Task: estimate the r²SCAN on HSE06 geometries result for the Mg–vacancy complex (Mg_Ga–V_As) in gallium arsenide (GaAs) (charge +1, spin 1/2, about C3v symmetry, nucleus: Ga with 4 As at 2.46 to 2.48 Å, 3.82 Å from the atom with the most spin, mean of 6 alike) (remark: this charge is never the stable one; not fully relaxed; the isotropic part lacks core polarization; in a test radical the isotropic part was over 25% off the all-electron value).
Answer: isotropic ⁶⁹Ga hyperfine coupling a 34.0 MHz and axial ⁶⁹Ga hyperfine coupling b (A∥ = a + 2b) 2.03 MHz

Task: estimate the PBEsol on HSE06 geometries result for the P–Be complex (P_N–Beᵢ) in gallium nitride (GaN) (charge +1, spin 1/2, about Cs symmetry, nucleus: Ga with 4 N at 1.94 to 2.09 Å and 1 Be at 2.40 Å, 2.4 Å from the atom with the most spin, mean of 2 alike) (remark: this charge is never the stable one; the isotropic part lacks core polarization).
Answer: isotropic ⁶⁹Ga hyperfine coupling a 69.9 MHz and axial ⁶⁹Ga hyperfine coupling b (A∥ = a + 2b) 11.9 MHz

Q: What does PBEsol on HSE06 geometries give for Au on Ga's site in zinc-blende GaP (F-43m) (charge -1, spin 1/2, about Cs symmetry, nucleus: Ga with 4 P at 2.35 to 2.38 Å, 5.87 Å from the atom with the most spin, mean of 2 alike) (remark: the isotropic part lacks core polarization)?
A: The isotropic ⁶⁹Ga hyperfine coupling a is 35.9 MHz and the axial ⁶⁹Ga hyperfine coupling b (A∥ = a + 2b) is 5.09 MHz.

Q: What does r²SCAN on HSE06 geometries give for the Ga–vacancy complex (Ga_Al–V_O) in θ-alumina (charge +1, spin 1/2, on the Al site with 4 O at a mean 1.77 Å and the O site with 3 Al at a mean 1.83 Å, about Cs symmetry, nucleus: Ga with 3 O at 1.83 to 1.87 Å, part of the defect and with the most spin) (remark: this charge is never the stable one; the isotropic part lacks core polarization; in a test radical the isotropic part was over 25% off the all-electron value)?
A: The isotropic ⁶⁹Ga hyperfine coupling a is 2313 MHz and the axial ⁶⁹Ga hyperfine coupling b (A∥ = a + 2b) is 86.7 MHz.

Task: estimate the DD-PBE0 on HSE06 geometries result for F on O's site next to Li on Ga's site in beta-Ga2O3 (C2/m) (charge +1, spin 1, on the Ga site with 4 O at a mean 1.84 Å and the O site with 3 Ga at a mean 1.91 Å, about Cs symmetry, nucleus: Ga with 4 O at 1.83 to 1.86 Å, 3.27 Å from the atom with the most spin) (remark: the isotropic part lacks core polarization).
Answer: isotropic ⁶⁹Ga hyperfine coupling a -18.0 MHz and axial ⁶⁹Ga hyperfine coupling b (A∥ = a + 2b) 0.41 MHz